Compound, Space group, Case, Functional, Calculated band gap [eV]
rhombohedral Y4Te3, R-3m, -, HSE06, 0.0
NiAuSn, I4/mmm, -0.75% uniaxial strain along [100], HISS+SOC, 0.0